Computed values

ωB97M-V//ωB97X-D3(BJ) gives the gas-phase ion-pair formation e⁻ + Mo(CF3)Cl5 → Mo(CF3)Cl4⁺ (rearranged) + Cl⁻ + e⁻ (remark: not checked against measurements; far from the other functionals) a thermodynamic threshold energy at 0 K of 5.89 eV.

r²SCAN-D4//ωB97X-D3(BJ) predicts that the gas-phase dissociative electron attachment e⁻ + 1-C4F8 → C2F5⁻ + C2F3 (parent molecule: octafluoro-1-butene) (remark: not checked against measurements) has a thermodynamic threshold energy at 0 K of 2.61 eV.